| compound | functional | length of the Sc-C bond to the dissociating ligand before dissociation [Å] | total Wiberg-Mayer bond order to the dissociating ligand | reciprocal of the compliance constant of the bond that breaks [N/m] | q_Bader(LG), reactant (LG = leaving group) [e] | bond snapping energy (electronic, unrelaxed fragments) [kJ/mol] |
|---|---|---|---|---|---|---|
| gas-phase reaction ScCp2(nPr) → ScCp2 + nPr | PBE0-D3(BJ) | 2.210 | 0.69 | 151 | -0.57 | 307 |
| gas-phase reaction ScEtCl2 → ScCl2 + Et | PBE0-D3(BJ) | 2.119 | 0.80 | 193 | -0.49 | 311 |
| gas-phase reaction ScCp2Me → ScCp2 + Me | PBE0-D3(BJ) | 2.224 | 0.74 | 145 | -0.64 | 320 |